* amorphous InGaZnO4 cooled from the melt at 270 K/ps, Ga atom (neighbours O at 1.88, 1.88, 1.98 and 1.99 Å; H at 1.80 Å; nearest metal In at 2.99 Å; 1.8 Å from the defect) at an O vacancy holding one H (charge +1; as H on metal; the missing O was bonded to 1 In, 1 Ga and 1 Zn; nearest metals Ga at 2.0 Å, In at 2.1 Å, Zn at 2.7 Å, In at 3.1 Å and Ga at 3.4 Å): LAK ΔSCF on r2SCAN geometries (remark: not checked against measurements; a learned potential made the glass; without the cell's charged background, about 0.2 eV higher per unit of positive charge) XPS chemical shift ΔEb of the Ga 2p level relative to its mean in the defect-free film 0.04 eV